Simulation summary

At the hybrid DFT (HSE06) level, the C_N defect (next to 3 Mo and 3 Ru) in Mo2CrRuN4 (P-3m1, trigonal) (1 in every 16 substituted) shows a density of states within about 0.4 eV of the Fermi level of 0.258 states/eV per atom, a spin polarisation near the Fermi level of 3.34 %, a net spin moment of the cell of 19.28 μB and a largest spin moment on one atom of 3.011 μB.
At the vdW-DF3-opt1 level, ZrTiTe4 (P2/m, monoclinic) shows a density of states within about 0.4 eV of the Fermi level of 0.466 states/eV per atom.